Calculated properties

Task: estimate the HSE06 on r²SCAN+rVV10 geometries result for wurtzite ZnO with Mg replacing Zn at the 180° domain wall on (21-30) (an IDB* with a kink every 2½ cells, whose step moves those kinks, charge 0, one defect per 89 Å² of wall) (remark: not checked against measurements).
Answer: defect–domain-wall binding energy (positive = attractive) 0.014 eV and absolute value of the defect energy difference between the two domains 0.000 eV

Q: What does r²SCAN-D4//ωB97X-D3(BJ) give for the dissociative attachment process e + MoCl2I → I + MoCl2⁻ in the gas phase (remark: not checked against measurements)?
A: The thermochemical threshold Eth(0 K) is 0.39 eV.

Q: What does HSE06 on r²SCAN+rVV10 geometries give for orthorhombic Pca2₁ HfO2 (clamped to the polar phase's (111) plane at -3% biaxial strain, in its own lowest orientation) (remark: not checked against measurements)?
A: The total energy difference with respect to the Pca2_1 ferroelectric film is -1.1 meV per formula unit.

Q: What does r²SCAN+rVV10 give for one Ti atom on free-standing graphene with a divacancy whose 4 rim atoms are alternately substituted by N and O (remark: this method missed its lab check)?
A: The adsorption energy at the most stable site, relative to the isolated atom (positive = bound) is 5.13 eV, the transition-state energy relative to the isolated atom, for passage through the sheet is -4.68 eV, the ΔE at the most stable site vs. bulk Ti is -0.25 eV, the energy relative to bulk Ti at the transition state for passing through is 0.19 eV, the most favorable site energy, adatom on the perfect sheet as reference is -3.63 eV and the ΔETS for passing through the sheet (ref. adatom on pristine sheet) is -3.18 eV.

Task: estimate the collision-limit rate theory on ωB97M-V//ωB97X-D3(BJ) result for the vapor-phase conversion of [Co(tmeda)Cl2] and BH3 into [CoH(tmeda)Cl] and BH2Cl via exchange of ligands (tmeda: tetramethylethylenediamine) (remark: not checked against measurements; no saddle was found, and the real rate may be far lower).
Answer: log10 of an upper limit on the rate constant (cm³ molecule⁻¹ s⁻¹) at 100 °C in the high-pressure limit -19.6, log10 of an upper limit on the rate constant (cm³ molecule⁻¹ s⁻¹) at 200 °C in the high-pressure limit -17.1, log10 of an upper limit on the rate constant (cm³ molecule⁻¹ s⁻¹) at 300 °C in the high-pressure limit -15.4 and log10 of an upper limit on the rate constant (cm³ molecule⁻¹ s⁻¹) at 400 °C in the high-pressure limit -14.2

Task: estimate the DFT (r2SCAN) result for a Ga atom (bonded to 5 O; 3.79 Å from the defect) at an O vacancy holding two H (charge +2; as one H on metal and a hydroxyl; the missing O was bonded to 4 Ga; nearest metals Ga at 1.8 Å, Ga at 2.1 Å, Ga at 2.2 Å, Ga at 2.4 Å and Ga at 3.3 Å) in Ga2O3 in the amorphous state (remark: not checked against measurements; a learned potential made the glass; without the cell's charged background, about 0.2 eV higher per unit of positive charge; with the core hole its sign may differ).
Answer: ΔEB(Ga 1s, initial state) with respect to the pristine-film Ga average 0.29 eV and initial-state Ga 1s core-level binding energy shift relative to the same atom in the defect-free structure 0.18 eV

Task: estimate the HSE06 on r²SCAN geometries result for an O atom (bonded to 3 In and 1 Ga; 3.65 Å from the defect) at interstitial H (charge +1; as a hydroxyl; nearest metals Ga at 2.5 Å, In at 2.7 Å, Ga at 2.9 Å, Ga at 3.2 Å and In at 3.2 Å) in a-In-Ga-O (cation ratio In:Ga = 3:1) (remark: such values missed their lab check; a learned potential made the glass).
Answer: C_Q(¹⁷O) -3.69 MHz

Task: estimate the ωB97X-D3(BJ) result for gaseous TiCpH2⁺ (triplet, rearranged, cation of: (cyclopentadienyl)dihydridotitanium).
Answer: q_Hirshfeld(Ti) 0.65 e and net Hirshfeld spin population at the Ti site 1.82

Task: estimate the r²SCAN+rVV10 result for wurtzite AlN doped with Y (16.7% of all cation sites), with the dopants restricted to alternating c-planes (stress-free, Al40Y8N48 cell) (remark: not checked against measurements).
Answer: lattice parameter a 3.223 angstrom and c 5.100 angstrom

Task: estimate the RPBE result for an interstitial O atom at the Σ5 (210)[001] symmetric tilt boundary of L1₂ Al3Sc (one solute atom per 1.12 nm²) (remark: not checked against measurements).
Answer: segregation energy at the most stable site, relative to an interstitial site in bulk Al3Sc (negative = favourable) -0.65 eV

Task: estimate the RPBE//rev-vdW-DF2 result for the surface step CH3C(O)O* + O* → CH2C(O)O* + OH* on the (211) face of rhodium (remark: not checked against measurements).
Answer: reaction energy relative to isolated adsorbed species, without coadsorbate interactions 0.78 eV

Task: estimate the hybrid DFT (HSE06) result for an As-for-Ge substitution (As_{Ge}) in rhombohedral GeTe (remark: this charge state isn't settled).
Answer: As–Te nearest-neighbour bond length for charge +1 2.69 angstrom, As displacement from the ideal lattice site, charge state +1 0.12 angstrom, As–Te nearest-neighbour bond length for charge -1 2.78 angstrom and As displacement from the ideal lattice site, charge state -1 0.13 angstrom

Q: What does r²SCAN+rVV10 give for C2H4 on hydroxylated wz-ZnO(10-10) (3.0 terminal OH, 3.0 bridging OH, 3.0 H2O per nm²) (coverage 0.75 per nm², intact)?
A: The shortest nonbonded C···H distance between adsorbate C and surface H is 2.56 angstrom, the largest change in C-C bond length on adsorption is 0.002 angstrom and the largest C-H bond length change, adsorbed minus free molecule is 0.002 angstrom.

Task: estimate the harmonic transition-state theory on optB88-vdW//rev-vdW-DF2 result for splitting of Al(C2H5)2F* into Al(C2H5)F* + C2H5* on the mixed aluminum/nickel-terminated NiAl(110) surface (remark: the same calculation in rev-vdW-DF2 missed its lab check on barriers).
Answer: log10 kf(200 °C) in s⁻¹ 9.0, log10 kf(300 °C) in s⁻¹ 9.5, log10 kf(400 °C) in s⁻¹ 9.9, log10 of the reverse reaction rate per site in s⁻¹ at unit coverages and 300 °C 10.5 and log10 of the fraction of gas-phase collisions with the surface that lead to reaction at 300 °C 0.0

Task: estimate the r²SCAN+rVV10 result for wurtzite AlN with Zn on 8.33% of the cation sites and Zr on 8.33% of the cation sites (stress-free, one quasi-random Al40Zn4Zr4N48 cell, uniform polarization reversal through the layered hexagonal structure) (remark: not checked against measurements).
Answer: ferroelectric switching barrier 189.9 meV per formula unit, energy of the switched state relative to the initial state, with the dopant sites unchanged 0.9 meV per formula unit and Ps = ΔP/2 along the c axis 125.0 μC/cm2

Q: What does PBE0-D3(BJ)//ωB97X-D3(BJ) give for the gas-phase dissociative ionization e⁻ + NsBu2 → CH3CHNCH(CH3)CH2CH3 + C2H5⁺ + 2 e⁻ (parent molecule: di-sec-butylaminyl radical) (remark: not checked against measurements)?
A: The thermochemical threshold Eth(0 K) is 8.99 eV.